Computed values

With r²SCAN, we obtain for the (10-10) surface plane of Ca9Pb3O2 [P-3m1, no. 164] (alternative slab cut) (remark: may be polar) a γ_surf of 0.89 J/m².